Calculated properties

The Ga_Zn defect (next to 1 Ni, 7 Rh and 6 Zn) in Ni1 Rh2 Zn3 in P-3m1 (1 in 18) was studied in r²SCAN+rVV10, where its N(E) within ~0.4 eV of EF equals 0.381 states/eV per atom.
A (10-11) film of Pt1 Rh1 (about 9 Å thick ({533} on the underlying cubic axes), with Ag for the outermost Pt) was studied in LDA, where its N(E) within ~0.2 eV of EF equals 1.619 states/eV per atom.
the (0001) Mo6 V1 surface in R-3m (6.3 Å film) was studied in PBEsol, where its work function equals 4.00 eV.
Within vdW-DF3-opt2, Pt substituting for Pd in ScPd2Zn3 in P6/mmm (25% Pt) is found to have a N(E) within ~0.4 eV of EF of 0.536 states/eV per atom.